First-principles data

With r2SCAN+rVV10, we obtain for the reaction MoO2(acac)2 → C10H13MoO6* + H* (by C-H scission, on the surface's metal atoms; MoO2(acac)2 = bis(acetylacetonato)dioxomolybdenum) at a full inhibitor layer of aniline (bound by aniline → C6H6N* + ½ H2; 4.5 per nm²), less one molecule per cell, on bare TiN(100) surface (1.78 nm² cell) (remark: not checked against measurements; other bonds change too) a reaction energy (from the separated reactants to the adsorbed products) of -0.26 eV.
Calculations on HfCl4 adsorbed on Cu(100) bearing 0.5 ML of fourfold-hollow Cl in a centred (2×2) arrangement (1.01 nm² cell) with optB88-vdW//r2SCAN+rVV10 (remark: not checked against measurements) yield a molecular adsorption energy (negative if bound) of -0.53 eV.
Calculations on hydridodimethylaluminium adsorbed on clean Ru(0001) surface (1.01 nm² cell) with transition-state theory on optB88-vdW//r2SCAN+rVV10 (remark: not checked against measurements) yield a Arrhenius activation energy of molecular desorption (250 °C) of 2.30 eV, a log10 of the rate constant of molecular desorption in s⁻¹ (150 °C) of -8.6, a log10 of the rate constant of molecular desorption in s⁻¹ (250 °C) of -3.4, a log10 of the rate constant of molecular desorption in s⁻¹ (350 °C) of 0.2 and a log10 of the rate constant of molecular desorption in s⁻¹ (450 °C) of 2.7.
Calculations on the reaction O-H* + Mo(NtBu)2(NMe2)2 → O-Mo(NtBu)2(NMe2)* + HNMe2 (Mo(NtBu)2(NMe2)2 = bis(tert-butylimido)bis(dimethylamido)molybdenum) on Co native oxide surface model: wurtzite CoO(0001), 5.7 OH/nm², all bridging (1.40 nm² cell, gas at 10 Pa) with transition-state theory on rev-vdW-DF2//r2SCAN+rVV10 (remark: this method missed its lab check on sticking probabilities; this method nearly closes the oxide's gap) yield a Arrhenius activation energy of the reaction from the adsorbed state (250 °C) of 0.14 eV, a log10 of the rate constant of the reaction from the adsorbed state in s⁻¹ (250 °C) of 11.6, a log10 of the reverse rate constant in s⁻¹ (250 °C) of 5.3 and a log10 of the reaction probability per collision (250 °C) of 0.0.
With ωB97M-V//r2SCAN+rVV10, we obtain for the reaction F* + Hf(NEtMe)4 → NEtMe* + HfF(NEtMe)3 (Hf(NEtMe)4 = tetrakis(ethylmethylamido)hafnium) on amorphous HfO2 with 6.7 × 10¹⁴ F atoms/cm² (1.19 nm² cell) (remark: not checked against measurements; one patch of a glass that a learned potential made; the slab has a lower form) a reaction energy (from the separated reactants to the adsorbed products) of -2.67 eV, a reaction energy (from the separated reactants to the separated products) of -0.33 eV and a desorption energy of the gaseous product of 2.33 eV.
With transition-state theory on HSE06-D3(BJ)//r2SCAN+rVV10, we obtain for H2 adsorbed on amorphous WO3 with 4.1 OH per nm² (a model of tungsten's native oxide), carrying the product of Mo(C6H6)2 → Mo(C6H6)* + C6H6 (1.46 nm² cell, gas at 10 Pa) (remark: not checked against measurements; one patch of a glass that a learned potential made; the precursor's own reaction is doubtful) a log10 of the equilibrium fractional coverage by the intact molecule, ignoring reactions (250 °C) of -7.7.
With rev-vdW-DF2//r2SCAN+rVV10, we obtain for the reaction [C4H12NSi]* + Ru(tmm)(CO)3 → [C4H12NSi]Ru(tmm)(CO)2* + CO (Ru(tmm)(CO)3 = tricarbonyl(trimethylenemethane)ruthenium) at a full inhibitor layer of bis(dimethylamino)dimethylsilane (bound by SiMe2(NMe2)2 + H* → SiC4H12N* + C2H7N; 2.0 per nm²), less one molecule per cell, on native oxide of molybdenum, modeled as amorphous MoO3 with 4.1 OH per nm² (1.46 nm² cell) (remark: not checked against measurements; one patch of a glass that a learned potential made) a reaction energy (from the separated reactants to the adsorbed products) of 0.63 eV and a reaction energy (from the separated reactants to the separated products) of 0.80 eV.
With r2SCAN+rVV10, we obtain for the reaction Ru(PhEt)(Et-chd·H)* + H2 → RuH(PhEt)* + Et-chd·H2 on β-Si3N4(0001) with 6.0 OH and 6.0 NH per nm², carrying the product of O-H* + Ru(PhEt)(Et-chd) → O-Ru(PhEt)(Et-chd·H)* (1.50 nm² cell) (remark: the slab has a lower form) a length of the new Ru-H bond in the product of 1.54 Å.
Calculations on the reaction [C4H9S]* + MoO2Br2 → Br* + [C4H9S]MoO2Br* at a full inhibitor layer of butanethiol (bound by BuSH → C4H9S* + ½ H2; 6.1 per nm²), less one molecule per cell, on bare W(110) (1.48 nm² cell, gas at 10 Pa) with transition-state theory on optB88-vdW//r2SCAN+rVV10 (remark: not checked against measurements; from a constrained structure, not a true saddle; the reference layer relaxed to a lower form; the top may be a constrained point on the way into the layer; with estimated vibrations) yield a log10 of the reverse rate constant in s⁻¹ (400 °C) of -8.8 and a log10 of the reaction probability per collision (400 °C) of -3.3.
With transition-state theory on optB88-vdW//r2SCAN+rVV10, we obtain for bis(1-dimethylamino-2-propoxo)nickel adsorbed on a full inhibitor layer of (dimethylamino)trimethylsilane (bound by SiMe3(NMe2) + H* → SiC3H9* + C2H7N; 0.7 per nm²) on methylated amorphous SiO2 with 2.8 Si-CH3/nm² and 1.4 OH/nm² (model of SiOCH) (1.45 nm² cell, gas at 10 Pa) (remark: not checked against measurements; one patch of a glass that a learned potential made; the slab may have a lower form; with estimated vibrations) a log10 of the equilibrium fractional coverage by the intact molecule, ignoring reactions (250 °C) of -4.4.
With transition-state theory on r2SCAN+rVV10, we obtain for the reaction Ru(tmm)(CO)3 → Ru(tmm)(CO)2* + CO* (Ru(tmm)(CO)3 = tricarbonyl(trimethylenemethane)ruthenium) at a full inhibitor layer of 3-hexyne (bound by hexyne → C6H9* + ½ H2; 3.0 per nm²) on clean Pt(111) surface (1.67 nm² cell, gas at 10 Pa) (remark: not checked against measurements; a higher saddle may lie on the way; a surface atom is drawn up, over an unknown barrier; an unconfirmed saddle; the inhibitors move aside, over an unknown barrier; the product can fall back, so it assumes a further step that takes 1 s; with estimated vibrations) a log10 of the net rate per site in s⁻¹, ignoring competing reactions (150 °C) of -27.3, a log10 of the net rate per site in s⁻¹, ignoring competing reactions (250 °C) of -24.2 and a log10 of the net rate per site in s⁻¹, ignoring competing reactions (350 °C) of -22.4.
Calculations on the reaction O-H* + AsH3 → O-AsH2* + H2 (with that O pulled off the surface in the product's settled form, so that the unit has no bond to the surface) on amorphous Al2O3 with 7.2 OH/nm² (1.11 nm² cell) with ωB97M-V//r2SCAN+rVV10 (remark: not checked against measurements; a product has no bond to the surface, and might desorb; includes a surface proton's move; one patch of a glass that a learned potential made; the slab has a lower form) yield a reaction energy (from the separated reactants to the adsorbed products) of 0.38 eV, a reaction energy (from the separated reactants to the separated products) of 0.50 eV, a reaction energy (from the separated reactants to the separated products, with the surface annealed) of 0.24 eV and a desorption energy of the gaseous product of 0.13 eV.